Crystal, System, Method, Remark, Shortest Si–Ni bond [Å], Longest Si–Ni bond [Å], Bonded Si–Si distance [Å], Length of the Si-F bond to the adsorbed species [Å]
pristine NiSi(010) in the Pnma setting with b as the smallest lattice parameter, "surface Si atom (bonded to 4 Ni and Si, and to F of the adsorbate; 0.1 Å above the adsorbate-free surface's top heavy atom) beside reacted SiF4 (split into F3Si (on Si) and F (on Si)), coverage 0.89 × 10¹⁴ cm⁻²", r2SCAN+rVV10, "the thin slab distorts; the surface is metastable, as it has a lower form; other products may be lower", 2.26, 2.43, 2.49, 1.61